Calculated properties

Compound; Symmetry; Case; Method; Remark; Result
N2Ti4Zr; R-3m, rhombohedral; neutral vacancy on the zirconium sublattice, 28-atom simulation cell; MS-B86bl; -; density of electronic states g(E) within roughly 0.4 eV on either side of the Fermi level 0.798 states/eV per atom
CsRbS4Sb2; C2, monoclinic; (1 0 0) slab, t_film = 7.9 Å; vdW-DF-C09; -; ionisation energy 3.79 eV
HgMgS2; Cm, monoclinic; (0 1 0) slab, t_film = 4.1 Å; PBEsol+D3; -; conduction band minimum below the vacuum level 3.89 eV
AlO4Pt; Pmmm, orthorhombic; -; TPSS; -; density of electronic states g(E) within roughly 0.4 eV on either side of the Fermi level 0.516 states/eV per atom
CuPd14Ta; P4/mmm, tetragonal; neutral vacancy on the palladium sublattice (site 3 of 5), 32-atom simulation cell; r2SCAN; -; "mean radial displacement of the defect's first coordination shell (positive outward) -0.028 Å; maximum change in position of a host atom 0.047 Å"
Ga4Al3P2As5; R3m; In substituting for Ga (site 3 of 4), 1 in 12; r2SCAN; -; "lattice parameter a 3.984 Å; unit cell dimension c 68.30 Å; average bond length at the dopant site (4 nearest neighbors) 2.586 Å; volumetric strain based on volume per atom 1.149 %"
LaNi4Au; P-6m2; neutral Ni vacancy (8-fold site), 36-atom cell, from the pure elements; r2SCAN; doubtful; E_f 1.23 eV
Al4Ga2Pd3Ru3; C2/m, monoclinic; -; r2SCAN; -; volume per atom 13.7 Å³/atom
CoNiPt2; P-1, triclinic; -; PBEsol+DMFT; -; calculated band-gap energy 0.00 eV
AsFrSn; P63mc, hexagonal; (10-10) slab, t_film = 3.7 Å; r2SCAN+rVV10+SOC; doubtful: it includes the strain energy of another functional's geometry; surface energy γ 0.45 J/m²
CuSi4Ti4; C2/m, monoclinic; (0 1 0) slab, t_film = 3.6 Å; PBEsol; -; surface energy γ 2.49 J/m²
AgPd6Pt; P4/mmm, tetragonal; iron substitutional on platinum, substitution level 1/4; PBEsol; -; ΔE_sub -0.52 eV
GeSnTe3; Ima2, orthorhombic; -; PBEsol; -; ΔH_f -0.09 eV per atom
In2MgSr2; P4/mbm, tetragonal; (1 0 0) slab, t_film = 7.9 Å; r2SCAN; -; calculated band-gap energy 0.00 eV
As4MoP4Ta3; Cm, monoclinic; niobium substitutional on tantalum (next to 5 As, 3 P and 3 Ta), substitution level 1/9; PBEsol; -; density of electronic states g(E) within roughly 0.4 eV on either side of the Fermi level 0.323 states/eV per atom
Ba6In2O; P21/c, monoclinic; neutral nitrogen interstitial, 36-atom simulation cell; HSE06; -; density of electronic states g(E) within roughly 0.4 eV on either side of the Fermi level 0.818 states/eV per atom
Al2BaMg6; P4/mmm, tetragonal; tin substitutional on magnesium (12-fold site), substitution level 1/48; PBEsol; -; ΔE_sub -0.68 eV
CdCu6Mg3PdPt; R3m, rhombohedral; -; PET-OMat-S (machine-learned potential); -; "modulus of rigidity (Hill average) 41.82 GPa; E_Hill 110.8 GPa; maximum zone-centre vibrational frequency of the computational cell 301.9 1/cm; ΔE_mix vs. R-3m Mg4PdPtCu6 and R-3m Cd4PdPtCu6 -1.982 meV per atom; VRH Poisson's ratio 0.325; isotropic aggregate V_P 4.514 km s⁻¹"
LaRu2Ge2; I4/mmm; (100) surface, 8.5 Å film; WC; -; calculated band-gap energy 0.00 eV
ReB2-type tungsten diboride; P63/mmc, hexagonal; (10-10) slab, t_film = 5.0 Å; LDA; doubtful: it includes the strain energy of another functional's geometry; surface energy γ 3.12 J/m²
Pb4SSe3; Pmm2, orthorhombic; indium substitutional on lead (site 3 of 3), x_In = 25%; HSE06; -; calculated energy gap between occupied and unoccupied states 0.000 eV
Cd2SeTe; P4/nmm, tetragonal; (1 0 0) slab, t_film = 8.3 Å; vdW-DF3-opt2; -; calculated band-gap energy 0.85 eV
potassium chromium disulfide; P-3m1, trigonal; (10-10) slab, t_film = 9.3 Å; r2SCAN; -; conduction band minimum below the vacuum level 3.55 eV
AuBi2Cu3Sn2; P3m1, trigonal; neutral native bismuth interstitial, 32-atom cell, μ_i = μ_i(pure element); SevenNet-l3i5 (machine-learned potential); doubtful; E_f 1.20 eV